Simulation summary

| crystal | system | method | remark | initial-state contribution to the O 1s binding energy shift from the average over O atoms in the defect-free film [eV] | initial-state oxygen 1s core-electron binding energy minus that of the same atom without the defect [eV] |
|---|---|---|---|---|---|
| InGaZnO4 (amorphous, quench rate = 270 K/ps) | O atom (bonded to 2 In and 2 Zn; 2.82 Å from the defect) at an O vacancy (charge +2; the missing O was bonded to 2 In and 1 Zn; nearest metals Zn at 2.0 Å, In at 2.0 Å, In at 2.6 Å, Ga at 3.1 Å and Ga at 3.2 Å) | DFT-r2SCAN | not checked against measurements; a learned potential made the glass; without the cell's charged background, about 0.2 eV higher per unit of positive charge; with the core hole its sign may differ | 0.02 | 0.56 |